First-principles data

Task: estimate the PBEsol on HSE06 geometries result for a F interstitial in wurtzite GaN (charge 0, spin 1/2, about Cs symmetry, nucleus: Ga with 4 N at 1.88 to 1.95 Å, 1.88 Å from the atom with the most spin) (remark: this charge is never the stable one; the isotropic part lacks core polarization).
Answer: isotropic ⁶⁹Ga hyperfine coupling a -88.3 MHz and axial ⁶⁹Ga hyperfine coupling b (A∥ = a + 2b) 1.99 MHz